Calculated properties

When VSn<sub>2</sub>Pt<sub>2</sub>S<sub>10</sub> (P-3m1, no. 164) is calculated with PBEsol+DMFT, the maximum long-time d-shell magnetic moment in the paramagnetic phase is 1.173 μ_B, the largest instantaneous d-shell magnetic moment is 2.023 μ_B and the quasiparticle mass renormalization is 2.040.